Simulation summary

formula & space group & case & functional & remark & ³¹P isotropic hyperfine interaction a$_{iso}$ [MHz] & ³¹P anisotropic hyperfine coupling constant b (A∥ = a + 2b) [MHz] \\
\hline
4H-SiC & - & nearest-neighbor Sc$_{Si}$–P$_{C}$ pair, 4H polytype, charge +1, spin 1/2, on the quasi-cubic site of C and the quasi-cubic site of Si, about Cs symmetry, nucleus: P with 3 Si at 2.14 to 2.16 Å and 1 Sc at 2.43 Å, part of the defect, 3.32 Å from the atom with the most spin & PBEsol on HSE06 geometries & the isotropic part lacks core polarization; in a test radical the isotropic part was over 25% off the all-electron value & -4.42 & 4.36 \\
zinc-blende InP & No. 216 & Pt$_{In}$, charge +1, spin 1, about Cs symmetry, nucleus: P with 1 Pt at 2.35 Å and 3 In at 2.59 to 2.63 Å, 2.35 Å from the atom with the most spin, mean of 2 alike & DFT-HSE06 & the ground state is unsure; the isotropic part lacks core polarization & 81.7 & 26.9 \\
zinc-blende GaP & No. 216 & nearest-neighbor O$_{P}$–N$_{P}$ pair, charge 0, spin 1/2, about Cs symmetry, nucleus: P with 4 Ga at 2.35 to 2.38 Å, 5.51 Å from the atom with the most spin & PBEsol on HSE06 geometries & the isotropic part lacks core polarization; in a test radical the isotropic part was over 25% off the all-electron value & 47.5 & 4.20 \\
wurtzite GaN & P63mc & Li on Ga's site next to P on N's site, charge -1, spin 1/2, about C3v symmetry, nucleus: P with 3 Ga at 2.24 Å and 1 Li at 2.37 Å, part of the defect and with the most spin & DFT-HSE06 & the isotropic part lacks core polarization & 582 & 200 \\